First-principles data

gas-phase reaction In(NEt2)3 + H2O → In(NEt2)2(OH) + HNEt2
functional: r²SCAN-D4//PBE0-D3(BJ)
remark: not checked against measurements; the saddle lies below the separated products; the reactants first form a complex; the barrier from the reactants' complex may be much higher
single-step enthalpy of the transition state relative to separated reactants at 298 K: -63.7 kJ mol⁻¹

clean (-111) face of HfO2 in the monoclinic phase, Si atom (bonded to 3 C and Cl) of intact adsorbed SiMe3Cl, coverage 0.76 per nm²
functional: PBEsol ΔSCF on r²SCAN+rVV10 geometries
remark: its lab check passed, but had no case like this; at best metastable, as a reacted form is lower
binding energy Eb of the silicon 2p3/2 level with respect to the vacuum level of the surface without adsorbates (calibrated to one measured line): 106.77 eV

wurtzite Al0.67Sc0.33N doped with 2.08% Gd on the cation sites, stress-free, one quasi-random Al31Sc16GdN48 cell, uniform polarization reversal through the layered hexagonal structure
functional: HSE06 on r²SCAN+rVV10 geometries
remark: 4f levels left out
calculated energy gap (at the transition state): 2.73 eV

gaseous TaEt⁻, quartet, anion of: ethyltantalum
functional: ωB97X-D3(BJ)
zero-point energy: 1.675 eV
harmonic wavenumber of the lowest-frequency vibration: 121 1/cm
maximum harmonic vibrational wavenumber: 3084 1/cm

N in place of O at the 180° domain wall on (010) in polar orthorhombic (Pca21) Hf0.5Zr0.5O2, with the tetragonal pattern reversed and the polar layers in register, which is locally Pbca, cations ordered in planes that alternate along c, charge -1, defect at (0.25, 0.75, 0.25) of the non-polar parent's cell, 3-fold O site, one defect per 53 Å² of wall, wall moving with oxygen crossing the cation plane
functional: LDA on r²SCAN+rVV10 geometries
remark: not checked against measurements; uncorrected for its images' field, which can attract the wall
energy barrier for the domain wall to step through the defect in the easier direction: 0.755 eV
barrier to the wall stepping through the defect in the less favourable direction: 0.798 eV
overall migration barrier of the domain wall past the defect in the easier direction: 0.809 eV
overall energy barrier for the domain wall to pass the defect, harder direction: 0.837 eV

gas-phase SbS homolysis to Sb and S
functional: PBE0-D3(BJ)//ωB97X-D3(BJ)
remark: not checked against measurements
BDE(0 K): 3.65 eV

uncovered (110) face of tungsten, surface W atom (bonded to 10 W, and to 2 F of the adsorbate; level with the adsorbate-free surface's top heavy atom) beside reacted SF6 (split into FS (on W) and 5 × F (on W)), coverage 0.88 per nm²
functional: RPBE ΔSCF on r²SCAN+rVV10 geometries
remark: its lab check passed, but had no case like this; other products may be lower
tungsten 4f7/2 electron binding energy below the Fermi level after calibration against a single experimental peak: 31.54 eV
ΔBE(W 4f7/2) vs. the substrate peak: 0.14 eV

Ti2CN (I41/amd), Cu migration by the vacancy mechanism, an ordered alloy, on Ti's site, paired with a vacancy of Ti
functional: r2SCAN
remark: not checked against measurements; activation energies built on it missed their lab check
Em (3D): 3.38 eV
maximum saddle-point energy of the dopant-moving jumps, with the lowest dopant–vacancy pair as zero: 0.77 eV

Σ = 3 asymmetrical [1-10] tilt boundary (774)/(558) in b.c.c. tantalum
functional: r2SCAN
remark: not checked against measurements; may depend on the cell's size
separation work: 4.58 J/m²

clean Si(100)-p(2×2) with buckled dimers, surface Si atom (bonded to 3 Si, and to S of the adsorbate; 0.3 Å below the adsorbate-free surface's top heavy atom) beside reacted SOCl2 (split into OS (on Si) and 2 × Cl (on Si)), coverage 0.85 per nm²
functional: r²SCAN ΔSCF on r²SCAN+rVV10 geometries
remark: its lab check passed, but had no case like this; other products may be lower
binding energy Eb of the silicon 2p3/2 level with respect to the vacuum level of the surface without adsorbates (calibrated to one measured line): 104.65 eV
ΔBE(Si 2p3/2) vs. the substrate peak: 0.40 eV
Si 2p3/2 CLS in the initial-state approximation, relative to the substrate peak: 0.31 eV
final-state contribution to the Si 2p3/2 core-level shift relative to the substrate peak: 0.09 eV

gas-phase dissociative electron attachment e⁻ + PMe → P⁻ + CH3
functional: PBE0-D3(BJ)//ωB97X-D3(BJ)
remark: not checked against measurements
thermodynamic energy threshold E_thr at 0 K: 2.05 eV

Si0.5Ge0.5(100)-(2×1), with one H on each dimer atom, after replacing 6.5 H per nm² by I, removal of one surface atom as GeI4(g), 1.23 nm² cell
functional: rev-vdW-DF2//r²SCAN+rVV10
remark: not checked against measurements; an upper bound; one random arrangement of the alloy
removal energy at the easiest site found, with any ligands taken from the surface: 5.22 eV

amorphous phase of Si2N2O, one Ne atom, at one cell's lowest site, centred 2.45 Å from the nearest atom of the undisturbed glass, closest contact Ne to O 2.51 Å
functional: r²SCAN on r²SCAN+rVV10 geometries
remark: not checked against measurements; a learned potential made the glass
solution energy (relative to the free gas, negative if bound): 0.20 eV

wurtzite CoO(0001) with 5.7 bridging OH per nm² (a model of cobalt's native oxide), 1.40 nm² cell
functional: r²SCAN+rVV10
HOMO level of the slab relative to vacuum: -4.19 eV
E_LUMO of the slab relative to E_vac: -3.25 eV

CHCHCCHCHC/Ru(10-11) adsorption system
functional: rev-vdW-DF2
nearest surface Ru distance from adsorbate C: 2.03 angstrom
longest C–C bond in the adsorbed species: 1.47 angstrom

a-SiO2 surface at a coverage of 4.1 OH/nm², band of the rock of CH3 bonded to N (mixed with the antisymmetric N-C stretch of CH3 bonded to N; the 4th highest in wavenumber of 4 such; one mode per cell) at the reacting site before the step O-H* + O-SiMe2(NMe2)* → (O)2SiMe2* + HNMe2 (earlier: SiMe2(NMe2)2 binds at O-H and loses NMe2 as HNMe2), 1.5 nm² cell
functional: PBEsol
remark: not checked against measurements; one small patch, and a learned potential made the glass
out-of-plane IR intensity per cell: 29 km/mol